Calculated properties

* amorphous SiO2 with 4.1 OH per nm², etch step (*O)2SiF2 + H2(g) → (*O)SiHF2 + *OH (H2 breaking the Si-O back bond; once the site has reacted with 1 HF), at the Si that starts bonded to F at 1.57, F at 1.58, O at 1.60 and O at 1.61 Å, whose 1.61 Å bond breaks, 1.45 nm² cell: r2SCAN+rVV10 (remark: this method missed its lab check on barriers; one patch of a glass that a learned potential made; one site of one small amorphous model; the surface is metastable, as it has a lower form) forward barrier from the adsorbed state 2.33 eV, TS energy relative to isolated reactants 2.30 eV, activation energy of the reverse reaction 1.50 eV